DFT results

| compound | case | theory | remark | result |
|---|---|---|---|---|
| C diffusion along the coincidence interface of Mo(110) with N-terminated wurtzite AlN(000-1) | coincidence-site match of 6:5 surface cells, θ = 19.5°, AlN strain 1.4%, -0.6% | RPBE | the same calculation in r2SCAN missed its lab check; an idealized interface | energy of the substitutional C above the most stable state of C there 0.00 eV |
| carbon interfacial diffusion at the coincidence-lattice interface of Mo(110) against Ru(0001) | 15:16 surface unit cells, twist angle 24.7°, in-plane strain in Ru of 3% and 0.9% | RPBE | the same calculation in r2SCAN missed its lab check; an idealized interface | energy of the substitutional C above the most stable state of C there 1.28 eV; energy of the interstitial C above the most stable state of C there 0.00 eV |
| C diffusion along the coincidence interface of Cu(111) with two sheets of graphene | 12:13 interface supercell, layers twisted by 16.1°, graphene lattice strained -1.5% and -1.5% | RPBE+D4 | the same calculation in r2SCAN missed its lab check; an idealized interface | energy of the substitutional C above the most stable state of C there 0.67 eV |